Calculated properties

We ran r2SCAN+rVV10 on SnGe2Se6 (space group C2/c, no. 15) and found that its electron occupation of the 4p subshell per selenium atom is 4.4 and its DOS-weighted average of E − E_VBM over occupied Se 4p states is -2.21 eV.